hexagonal lutetium sesquioxide was studied in MACE-MPA-0 (machine-learned potential), where its elastic stiffness coefficient c<sub>44</sub> equals 89.21 GPa.